- a-InGaZnO (In:Ga:Zn = 4:2:3), O atom (bonded to 1 In, 2 Ga and 1 Zn; 2.89 Å from the defect) at an O vacancy (charge +2; the missing O was bonded to 2 In, 1 Ga and 1 Zn; nearest metals Ga at 2.1 Å, In at 2.4 Å, In at 2.5 Å, Zn at 2.7 Å and In at 3.0 Å): HSE06 on r2SCAN geometries (remark: such values missed their lab check; a learned potential made the glass) ¹⁷O C_Q -1.96 MHz